Calculated properties

We ran optB88-vdW//r2SCAN+rVV10 on 1,3-dimethylimidazol-2-ylidene adsorbed on clean W(110) surface (1.13 nm² cell) (remark: not checked against measurements) and found that its adsorption energy for molecular (undissociated) adsorption, negative if favourable is -3.43 eV.